{"compound": "the gas-phase abstraction Cu(dmap)2 + H → Cu(CH3N(CH2)CH2CH(CH3)O)(dmap) + H2", "system": "dmap: 1-dimethylamino-2-propoxide", "method": "ωB97X-D3(BJ)", "Hirshfeld charge on the Cu in the first product [e]": 0.50, "H-H distance (new bond in the second product) [Å]": 0.76, "H-H Mayer bond order (new bond in the second product)": 1.00}
{"compound": "gas-phase abstraction Cu(iPr-amd) + H → Cu(CH3CH(CH3)NC(CH3)NC(CH3)CH3) + H2", "system": "iPr-amd: N,N'-diisopropylacetamidinate", "method": "ωB97X-D3(BJ)", "Hirshfeld charge on the Cu in the first product [e]": 0.34, "H-H distance (new bond in the second product) [Å]": 0.76, "H-H Mayer bond order (new bond in the second product)": 1.00}